Computed values

## NiAlGe (space group F-43m), (110) surface, 3.9 Å film
r²SCAN results
mean NN distance: 2.371 Å
extent of the slab's atomic coordinates along the surface normal: 2.003 Å
min. internuclear distance: 2.359 Å

## PtS2 (space group P63mc)
HSE06+D3(BJ) results
strong-absorption onset (α = 10 μm⁻¹): 2.239 eV
reflectance R at λ = 589 nm: 40.60 %
RI at 589 nm: 4.493
k at 589 nm: 0.292
RI at 193 nm: 2.083
k at 193 nm: 0.831

## In8N3As5 (space group I-4m2)
AM05 results
density of states within about 0.4 eV of the Fermi energy: 0.217 states/eV per atom

## ScInSe2 (space group R-3m), (11-20) surface, 9.6 Å film
MS2 results
electron affinity χ: 3.50 eV

## antiperovskite La3PbC, neutral V_{Pb} center, supercell size: 40 atoms, reference: pure elements
LDA results
E_f: 3.88 eV

## BeAg2SiSe4 (space group I-4), Mn substituting for Ag (site 1 of 2), 6.25% Mn
PBEsol results
remark: doubtful: the moment doesn't fit the electron count, so bands are partly filled on this k-mesh
cell spin magnetic moment: 4.25 μ_B
largest atomic spin magnetic moment: 3.790 μ_B

## Ni3Ti-type TiPt3, Re_{Pt} center (site 1 of 2), 1 out of 24
r²SCAN results
cell parameter a: 5.538 Å
c-axis lattice parameter: 9.047 Å
mean dopant–neighbour distance over the 12 closest atoms: 2.752 Å
ΔV_atom/V_atom: -0.211 %

## LaY4Al2 (space group R-3m)
PBEsol results
frequency of the lowest Γ-point optical mode (negative values denote imaginary frequencies): 67.79 cm^-1

## La2PdSi3 (space group P6/mmm), Pb_{Si} center, 1 out of 12
r2SCAN+rVV10+SOC results
density of states within about 0.4 eV of the Fermi energy: 0.410 states/eV per atom

## LaNiAl (space group P21/c), Zn_{Al} center, 1 out of 8
HSE06 results
substitution energy E_sub: 0.70 eV

## CrRh2Sn (space group I4/mmm), neutral Rh-on-Sn antisite, 32-atom cell, from the pure elements
r2SCAN+rVV10 results
remark: doubtful: it includes the strain energy of another functional's geometry
E_f: 2.24 eV

## orthorhombic SiSe2 (space group Ibam), Ir_{Si} center, 1 out of 12
r2SCAN+D3(BJ) results
substitution energy E_sub: 2.62 eV

## BaIrGa2 (space group P63/mmc), Zn_{Ga} center, 1 out of 16
optB88-vdW results
remark: doubtful: it includes the strain energy of another functional's geometry
substitution energy E_sub: 0.44 eV

## Cs3CoCl5 (space group I4/mcm)
PBEsol results
largest atomic spin magnetic moment: 2.360 μ_B
experiment: ordered moment 3.2 μB (tetragonal, for Co, neutron diffraction)

## SrCo2Al9 (space group P6/mmm), Pt_{Co} center, 1 out of 4
HSE06 results
substitution energy E_sub: -1.38 eV

## wolframite-type InNbO4, Si_{In} center, 1 out of 4
PBEsol results
remark: doubtful
cell spin magnetic moment: 0.500 μ_B
largest atomic spin magnetic moment: 0.081 μ_B

## ordered Mg2.5Zn0.5In (space group C2/m)
LDA results
density of states within about 0.4 eV of the Fermi energy: 0.375 states/eV per atom

## TiTa2W8 (space group C2/m)
HSE06 results
remark: doubtful: it includes the strain energy of another functional's geometry
formation energy per atom: -0.06 eV atom⁻¹

## MgPd3O6 (space group Cmmm)
DSH results
computed largest Eg near the Fermi energy: 1.479 eV
computed HOMO-LUMO gap: 1.479 eV

## Sc4Ir7Ge6 (space group Im-3m), La substituting for Sc, 1 in 8
r2SCAN-L results
density of states within about 0.4 eV of the Fermi energy: 0.392 states/eV per atom

## SrBe2N2 (space group I4/mcm), (100) surface, 11.2 Å film
TASK results
computed Eg (direct): 3.255 eV

## Mo2NiAl9 (space group P1), neutral V_{Al} center (site 4 of 5), supercell of 36 atoms
PBEsol results
density of states within about 0.4 eV of the Fermi energy: 0.502 states/eV per atom

## AuAgS4 (space group P2/c), neutral V_{Ag} center, supercell size: 24 atoms, reference: pure elements
PBEsol results
E_f: 0.78 eV

## Bi2S3 (space group P-1)
PBEsol results
computed largest Eg near the Fermi energy: 0.535 eV
computed HOMO-LUMO gap: 0.535 eV
experiment: Bi2S3 (Pnma): band gap 1.3 eV (298 K)